Computed values

At the PBEsol + Landauer transport level, the H-decorated Σ9 (114)[1-10] symmetric tilt grain boundary in bcc W (interstitial, 2.35 solute atoms/nm²) (remark: the same calculation in r2SCAN missed its lab check on pure metals' clean boundaries; may not be converged) shows a solute-induced increase in specific grain boundary resistance of 0 fΩ m², a resistance-area product of 1.23 fΩ m², an electron reflection coefficient R (mean) of 53.9 % and a conductance per area from the Landauer formula of 0.4386 ×10¹⁵ S/m².
According to hybrid DFT (HSE06), the H interstitial (H_i) in C-type Sc2O3 (total spin moment of 0 μB in the +1 charge state and 1 μB in the 0 charge state) (remark: one charge is never the lowest (negative U)) has a mass-weighted structural difference ΔQ = (Σ mi ΔR_i²)^½ between charge states +1 and 0 of 2.86 amu^½ Å and a peak atomic displacement for the +1/0 charge-state pair of 1.83 angstrom.
At the B3LYP-D4/C-PCM level, the transition state in the aqueous cleavage of the Si-Si bond of Si(SiH3)(OH)2-SiH3 (a cluster model of silicon) by HF (no further explicit waters, etchant at 1 mol/L, direct path with no adduct; at this point: Si-F forms, Si-Si breaks and H transfer) shows a Si–Si distance to the leaving group of 2.654 angstrom, an abs(ν_imag) of 1116 cm-1, a silicon–fluorine separation along the forming bond of 2.414 angstrom and a bond angle between the attacking and departing groups of 73 degrees.
According to DFT (r2SCAN), the Be-H pair (Be_Al–H_i) in B3 AlAs (charge 0, C3v symmetry, atom: the defect's H, with 1 As and 1 Be as neighbours) has an on-site IFC along the stiffest principal axis (rest of the lattice fixed) of 16.4 eV/Å², a second-largest eigenvalue of the single-atom Hessian (all other atoms frozen) of 0.54 eV/Å², an on-site IFC (softest axis, other atoms fixed) of 0.53 eV/Å² and a ΔZPE (H − D, harmonic approximation) of 51 meV.
At the one-shot HSE06 on r²SCAN+rVV10 orbitals and geometries level, an isolated slab with 6 metal-atom layers built from bulk ferroelectric Pca21 HfO2 in the (111) orientation (polar axis ∥ c, per 1×2 cell (90 Å²): 2 adsorbed OH⁻ (+P face), 2 adsorbed H⁺ (−P face), 1 Si_Hf (outermost cation layer, +P face)) (remark: the same calculation in r2SCAN+rVV10 missed its lab check) shows a silicon segregation energy ΔE_seg (zero at the film center, negative = more stable) of -1.812 eV per Si.
According to binary-encounter-Bethe (BEB) theory on G0W0 levels//ωB97X-D3(BJ), gaseous NiCl2(NHMe2) (name: dichloro(dimethylamine)nickel) (remark: not checked against measurements) has a total cross section for ionization by electron impact at 100 eV of 17.8 Å², a total cross section for ionization by electron impact at 200 eV of 14.8 Å², a total cross section for ionization by electron impact at 500 eV of 9.09 Å² and a total cross section for ionization by electron impact at 1000 eV of 5.64 Å².
According to r²SCAN+rVV10 on rev-vdW-DF2 geometries, an ordered monolayer of the thiol C18H38S (R-SH → RS* + ½ H2, R = octadecyl) on uncoated W2N(001) in the tetragonal β-Mo2N structure type (remark: this kind of calculation missed its lab check) has an energetically most favourable coverage on a per-molecule basis, of 3.64 and 5.46 of 3.64 molecules/nm².
According to rev-vdW-DF2, adsorbed CH2NH2 on Al-terminated NiAl(100) (remark: this method missed its lab check) has a formation energy relative to CH4(g), NH3(g) and H2(g) of -0.49 eV.
At the ωB97M-V/SMD//B3LYP-D4 level, the aqueous cleavage of the Ti-O bond of Ti(OSiH3)2(OH)-OSiH3 (a cluster model of a silicate of Ti) by F⁻ (3 further explicit waters, etchant at 1 mol/L, a path on which the metal first binds the new group) (remark: this method missed its lab check; includes the metal's uptake of water; the metal may hold too few waters; forms with a further bridge, which can be much lower, were left out) shows a Gibbs free energy of the reactant complex relative to the separated reactants at 25 °C of 19.9 kJ/mol, a free energy of the Ti–F bond-forming transition state TS1 relative to the isolated reactants at 25 °C of 25.3 kJ/mol, a relative Gibbs energy of intermediate 1 (bond intact, new group other than H2O on the metal center, 25 °C, separated reactants = 0) of -10.4 kJ/mol, a ΔG of TS2 vs. separated reactants (H transfer, 25 °C) of 30.9 kJ/mol, a Gibbs free energy of the second intermediate (bond intact, new non-water ligand on the metal) relative to the separated reactants at 25 °C of 16.3 kJ/mol and a relative free energy of the product complex (PC) at 25 °C, with the sum of the isolated reactants set to zero of 11.2 kJ/mol.
According to CCSD(T) with measured sublimation enthalpies, the reaction Al(C2H5)3(g) + 1/2 [Cu(Me-amd)]2(g) → Cu(s) + Al(Me-amd)(C2H5)2(g) + C2H4(g) + 1/2 H2(g) (Me-amd: N,N'-dimethylacetamidinate) has a ΔHr at 298 K of -0.91 eV.
At the optB86b-vdW level, parallel-stacked bilayer WSi2N4 (AbBcBbA BcCaCcB) (+2% in-plane biaxial strain, sites labeled bottom to top, uppercase for anions and lowercase for cations) (remark: not checked against measurements) shows an interlayer spacing d (between the facing atomic planes) of 2.974 angstrom, an electrostatic potential difference (vacuum above minus vacuum below) of 179.4 mV, a rigid-layer shear (C) mode frequency of 16.2 cm-1, a rigid-layer breathing mode frequency of 28.0 cm-1 and a change in average atomic-site electrostatic potential from the bottom layer to the top layer of 175.2 mV.
According to DD-RSH-CAM, B replacing Se (BSe) in ordered Mg0.125Zn0.875Se (F-43m) (site 16e of an ordered alloy, 4 Zn neighbours, ⟨d⟩ = 2.47 Å) has a transition level (0/3+) above Ev of 1.27 eV, a transition level (0/3+) below Ec of 1.94 eV, an acceptor level (-/0) above Ev of 1.55 eV, an acceptor level (-/0) below Ec of 1.65 eV, a double acceptor level (2-/-) above Ev of 2.48 eV and a double acceptor level (2-/-) below Ec of 0.72 eV.
According to r²SCAN on r²SCAN+rVV10 geometries, the reaction Nb-O + H2S → Nb-SH + H-O of one molecule with one Nb-O bond in amorphous phase of Nb2O5 (one typical bond, r = 2.01 Å, θ(Nb–O–Nb) = 141°, nearest neighbors of attacked Nb: 5 O, of leaving O: 2 Nb) (remark: barely checked against measurements; a learned potential made the glass; probably about 0.2 eV too low, to judge by coupled cluster on molecules; the search is unsure in glasses with a metal; the attacked bond doesn't fully break) has a ΔE‡ (relative to the separated gas molecule and glass) of 1.39 eV.
According to DFT (r2SCAN), Si replacing In (SiIn) in ZB InP (charge +1, Td symmetry, local vibrational mode: the highest of 2 found about its light atoms, 3-fold degenerate) (remark: further local modes may be missing) has a fraction of the mode's kinetic energy localized on the defect's Si atom of 0.59, a largest single-atom fractional contribution to the mode kinetic energy among the 4 P neighbors 2.31 Å away from the Si of the defect of 0.10, a kinetic energy fraction of the mode localized on the 2nd largest contributor of the 4 P neighbors at 2.31 Å from the defect Si of 0.10, a mode KE fraction on one P at 2.31 Å from defect Si (3rd highest of 4 values) of 0.10 and a 4th largest fractional contribution to the mode kinetic energy among the 4 P neighbours 2.31 Å away from the Si of the defect of 0.10.
At the LAK on r²SCAN geometries level, an O atom (bonded to 3 In and 1 Ga; 3.71 Å from the defect) at interstitial H (charge -1; as a hydroxyl; nearest metals In at 2.6 Å, In at 2.6 Å, In at 3.0 Å, In at 3.0 Å and Ga at 3.2 Å) in amorphous In-Ga oxide (In:Ga = 3:1) (remark: such values missed their lab check; a learned potential made the glass; it may ionize in a larger cell; metals trap two of the electrons, and in HSE06 such forms are almost never as stable as charge +1; includes a lasting rearrangement of the glass) shows a ¹⁷O C_Q of 1.37 MHz.
According to rev-vdW-DF2, the SiFI2 adsorbate on the Si termination of HfSi(210) (axis convention b < c < a) (remark: this method missed its lab check) has a formation energy (gas-phase reference states: HF, SiH4, HI, H2) of -4.90 eV.
According to r²SCAN-D4//ωB97X-D3(BJ), the gas-phase abstraction MoCp2Cl2 + CH3 → MoCp2Cl + CH3Cl (remark: the same calculation in ωB97M-V missed its lab check on activation energies) has an enthalpic barrier at 298 K from infinitely separated reactants along the doublet reaction path of 26.6 kJ/mol.
At the binary-encounter-Bethe (BEB) theory on G0W0 levels//ωB97X-D3(BJ) level, gaseous BiMe2 (name: dimethylbismuth) (remark: not checked against measurements) shows a total cross section for ionization by electron impact at 8 eV of 0.115 Å², a total cross section for ionization by electron impact at 10 eV of 0.729 Å², a total cross section for ionization by electron impact at 12 eV of 1.80 Å², a total cross section for ionization by electron impact at 15 eV of 3.42 Å², a total cross section for ionization by electron impact at 20 eV of 6.28 Å² and a total cross section for ionization by electron impact at 30 eV of 9.86 Å².
According to hybrid DFT (HSE06), C replacing O near the interface of an amorphous HfO2 layer on amorphous InGa3Zn2O8 (z = 6.8 Å into amorphous InGa3Zn2O8, with z = 0 at interface 2) (remark: one site in one model; one charge is only metastable; the glass itself may hold the carrier; this method missed its lab check) has a (0/-1) charge transition level above the VBM of amorphous InGa3Zn2O8 of 2.98 eV.
At the r²SCAN+rVV10 level, Ru(EtCp)2 adsorbed on aminated monoclinic HfO2(001), with 3.8 bridging NH2 and 3.8 bridging OH per nm² (associative (non-dissociative) adsorption at 0.95 nm⁻²) (remark: the surface is metastable, as it has a lower form) shows a minimum nonbonded H(ads)···Hf(surf) distance of 2.96 angstrom, a largest Δr(Ru–C) upon adsorption of 0.019 angstrom and a maximum change in C–C bond length upon adsorption of 0.010 angstrom.
According to hybrid DFT (HSE06), the Ir interstitial (Ir_i) in 4H-SiC (4H polytype, charge +2, spin 1/2, about Cs symmetry, nucleus: C with 4 Si at 1.86 to 2.04 Å and 1 Ir at 2.22 Å, 2.22 Å from the atom with the most spin) (remark: this charge is never the stable one; sensitive to the k-mesh) has an A_iso(¹³C) of 33.8 MHz, a b(¹³C) (where A∥ = a + 2b) of 5.78 MHz, a Voronoi spin population of the atom of 0.062 electrons, a net s-electron spin within the atom's projector augmented-wave sphere of 0.005 electrons and a p contribution to the site's PAW-sphere spin magnetisation of 0.025 electrons.
At the DFT (PBEsol) level, the band of the antisymmetric N-C stretch of CH3 bonded to N (mixed with the rock of CH3 bonded to N; one mode per cell) at the reacting site after the step O-H* + SiMe2(NMe2)2 → O-SiMe2(NMe2)* + HNMe2 on SiO2(101) (α-cristobalite, 4.9 single silanols/nm²) (1.6 nm² surface cell) (remark: such values missed their lab check in r2SCAN+rVV10; the product may have lower forms) shows an ω_harm of 1137 cm-1.
According to DD-PBE0 on HSE06 geometries, Y replacing Ge (YGe) in α-quartz GeO2 (charge +1, spin 1, about C1 symmetry, nucleus: O with 1 Ge at 1.78 Å, with the most spin) (remark: a lower, rearranged state exists; the ground state is unsure) has an a_iso(¹⁷O) of -24.7 MHz, an axial component of the ¹⁷O hyperfine tensor, (A∥ − A_iso)/2 of -68.8 MHz, a nuclear quadrupole coupling constant of ¹⁷O of -14.7 MHz and a Voronoi spin population of the atom of 0.975 electrons.
According to optB88-vdW//rev-vdW-DF2, CH3CH(CH3)NH adsorbed on Al/Cu-terminated η2-CuAl(001) (axes b < c < a) (remark: the same calculation in rev-vdW-DF2 missed its lab check) has a formation energy relative to CH4(g), NH3(g) and H2(g) of 0.47 eV.